Cl1 Cr1 S1 (Pmmn, no. 59) by Boltzmann equation in r2SCAN+rVV10 (remark: without scattering by spins) → lattice thermal conductivity anisotropy κ_max/κ_min at 300 K (dispersion-corrected r2SCAN) 23.2, lowest principal lattice thermal conductivity at 300 K from the phonon Boltzmann equation with r2SCAN force constants 1.40 W/(m·K), average κ_L at 300 K (BTE, r2SCAN) 15.67 W/(m·K)
Ba2 O13 Ti6 (C2/m, no. 12) by r2SCAN meta-GGA → modulus of rigidity 71 GPa, elastic modulus (E) 182 GPa
Pb1 Sb2 Te4 (R-3m, no. 166) by AMSET without the carriers' screening of phonons (r2SCAN's bands fitted to HSE06's, with spin-orbit coupling) → Seebeck coefficient calculated with AMSET at 600 K and an electron concentration of 10¹⁹ cm⁻³ -199 uV/K, 1/τ_POP (electrons, pure crystal, 600 K) 47.7 per ps, polar optical phonon (POP) fraction of intrinsic electron scattering at 600 K 92 %, electrical conductivity at an electron concentration of 10¹⁹ cm⁻³ and 600 K (AMSET) 347 S/cm
O6 Rb1 Sc1 Se2 (R-3m, no. 166) by r2SCAN meta-GGA → formation energy per atom -1.78 eV atom⁻¹